r2SCAN+D3(BJ)-ATM run on (010) Cu2SiS3 surface (No. 43), 16.5 Å slab (remark: doubtful: the result may owe much to the strain of another method's geometry) finished: electron affinity = 4.10 eV
PBEsol run on (100) MgC2 surface (No. 136), 7.8 Å slab finished: electron affinity = 4.01 eV
PBEsol run on Bi2Se2Te, 2D sheet (remark: doubtful) finished: electron affinity = 4.56 eV
r2SCAN+D3(BJ)-ATM run on (110) KAs2 surface (No. 12), 13.7 Å slab finished: electron affinity = 3.19 eV
LDA run on Al2S2Se (No. 12), 2D sheet, 4L finished: electron affinity = 4.03 eV
PBEsol run on (001) InP surface (No. 136), 18.7 Å slab finished: electron affinity = 4.41 eV [measured: InP (F-43m): electron affinity 4.4 eV (300 K)]
r²SCAN run on (010) SrHN surface (No. 62), 3.9 Å slab finished: electron affinity = 1.44 eV
HSE06 run on (001) AlVF5 surface (No. 71), 7.6 Å slab finished: electron affinity = 3.87 eV